Computed values

## Rb₂PI₅ (No. 107)
hybrid DFT (HSE06) results
volume: 46 Å^3/atom

## ordered Zr₀.₅Ti₀.₅Sb (No. 166)
PET-OMat-S (machine-learned potential) results
elastic constant C44: 66.81 GPa
polycrystalline Poisson's ratio ν (Hill average): 0.321
longitudinal sound velocity v_l (polycrystalline): 4.504 km s⁻¹
polycrystalline shear wave velocity: 2.314 km s⁻¹
elastic Debye temperature θ_D: 269.4 K

## YRuO₃ (No. 62)
hybrid DFT (HSE06) results
formation energy: -2.4 eV atom⁻¹

## NaCdIrH₆ (No. 216), at 7.5 GPa
hybrid DFT (HSE06) results
calculated E_gap: 4.4 eV

## rh-In₂O₃, -1.5% biaxial strain in the (11-20) plane
DFT (r2SCAN) results
lattice constant a: 5.465 Å
c: 14.34 Å
theoretical density: 7.351 g/cc
mean nearest-neighbour distance: 2.114 Å
shortest In–neighbor distance in the first coordination shell: 2.113 Å
longest In bond length in the first coordination shell: 2.262 Å
observed: unstrained In2O3 (hexagonal, R-3c): density = 7.311 g/cm³; unstrained In2O3 (α, corundum, R-3c): a = 5.487, c = 14.51 Å

## Al₂BiSe (No. 166)
PET-MAD-S 1.6 (machine-learned potential) results
bulk elastic modulus: 65 GPa

## Mo₆B₃C (No. 38), -1% biaxial strain in the (001) plane
DFT (r2SCAN) results
DOS within ~0.2 eV of E_F: 0.479 states/eV per atom

## HgGe2Sn2Te5 (Imm2)
HISS results
remark: doubtful: this method may have relaxed the cell to another structure than the given one
DOS within ~0.2 eV of E_F: 0.176 states/eV per atom

## CN₆O (No. 62), at 8 GPa
r²SCAN+D3(BJ) results
lowest zone-center optical phonon frequency (negative if imaginary): 52.85 cm-1

## ordered Hg₀.₅Zn₀.₅Se (No. 26)
Stillinger-Weber (force field) results
lowest zone-center optical phonon frequency (negative if imaginary): 47.72 cm-1

## Ni₃In₂Bi (No. 187)
DFT-PBEsol results
bulk elastic modulus: 114 GPa

## BaCuAl2 (R-3m)
PET-OMat-S (machine-learned potential) results
bulk elastic modulus: 44 GPa

## ordered Mo₀.₅W₀.₅S₃ (No. 85)
DFT-PBEsol results
remark: doubtful: it relaxed to a cell whose proportions differ from the given one's by over 8%
volume: 24 Å^3/atom

## Ti2MnVPt4 (Cmmm)
SevenNet-l3i5 (machine-learned potential) results
formation energy: -0.7 eV atom⁻¹

## Au₅Sn (No. 155)
DFT (LDA) results
formation energy: -0.1 eV atom⁻¹
observed: formation enthalpy = -34.8 kJ/mol (ζ′, hcp)

## LuNbO4 (I41/amd), at 6 GPa
DFT (r2SCAN) results
lowest zone-center optical phonon frequency (negative if imaginary): 30.95 cm-1
direction-averaged optical dielectric constant: 3.954
n_avg (long-wavelength limit, mean over directions): 1.988
double refraction (n_e − n_o): 0.143

## ordered Mg₀.₂₅Zn₀.₇₅S₀.₅Te₀.₅ (No. 5), +1.6% uniaxial strain along [100]
DFT-PBEsol results
lowest zone-center optical phonon frequency (negative if imaginary): 64.04 cm-1

## MgAlGaO₄ (No. 74)
DFT-PBEsol results
formation energy: -2.6 eV atom⁻¹

## In₄P₃N (No. 8)
SevenNet-0 (machine-learned potential) results
remark: without LO-TO splitting
highest-frequency Γ mode without LO–TO splitting: 401 cm-1

## CaMgSbI (No. 166)
r²SCAN+D3(BJ) results
lowest zone-center optical phonon frequency (negative if imaginary): 37.07 cm-1

## Nb₃TiCN₃ (No. 99)
DFT-PBEsol results
lowest zone-center optical phonon frequency (negative if imaginary): 112.5 cm-1

## Ni₂GeS₄ (No. 121)
DFT (r2SCAN) results
remark: doubtful: a missing or small moment may come from starting with too little spin, or none
formation energy: -0.3 eV atom⁻¹

## chalcopyrite MgSiP₂ (No. 122)
DFT-PBEsol results
elastic constant C44: 50.01 GPa
polycrystalline Poisson's ratio ν (Hill average): 0.315
longitudinal sound velocity v_l (polycrystalline): 7.184 km s⁻¹
polycrystalline shear wave velocity: 3.736 km s⁻¹
elastic Debye temperature θ_D: 453.3 K

## SrAg₂SnSi (No. 107), on the lattice of SrMg2SnSi
hybrid DFT (HSE06) results
calculated E_gap: 0.0 eV

## La₂AlSi₂ (No. 71)
DFT-PBEsol results
longitudinal sound velocity v_l (polycrystalline): 5.154 km s⁻¹
polycrystalline shear wave velocity: 3.025 km s⁻¹
elastic Debye temperature θ_D: 352.7 K

## ordered Cd₀.₂₅Zn₀.₅Hg₀.₂₅Se₀.₂₅Te₀.₇₅ (No. 8), +2% biaxial strain in the (001) plane
DFT (r2SCAN) results
strain energy: 3.757 meV atom⁻¹
average in-plane stress (tensile positive): 0.977 GPa

## Pd₂B (No. 58), -3.6% biaxial strain in the (100) plane, other dimensions held
r²SCAN-L results
calculated E_gap: 0.0 eV

## MgGe₃O₄ (No. 107)
r²SCAN+rVV10 results
theoretical density: 4.569 g/cc
mean nearest-neighbour distance: 2.001 Å
lattice constant a: 5.105 Å
c: 8.537 Å
mean separation ⟨d⟩ between germanium and its 4 closest neighbors: 2.040 Å

## Li₂SnO₃ (No. 65)
HSE06+BSE results
binding energy of the lowest Q = 0 exciton: 0.515 eV
energy of the first bright exciton: 3.992 eV
real part of the complex refractive index at 589 nm with excitonic effects: 1.897

## ordered SrHg₂Al₀.₅In₀.₅Si (No. 5)
r²SCAN+SOC results
volume: 24 Å^3/atom

## Pd₁₀CoNi (No. 139)
DFT-PBEsol results
elastic constant C13: 175.1 GPa
elastic constant C33: 260.6 GPa
elastic constant C44: 98.19 GPa
largest local spin magnetic moment μ_spin: 2.130 μB
polycrystalline Poisson's ratio ν (Hill average): 0.343
longitudinal sound velocity v_l (polycrystalline): 5.068 km s⁻¹

## Li₅PSe (No. 123), on the lattice of Li5PS
DFT (r2SCAN) results
calculated E_gap: 1.8 eV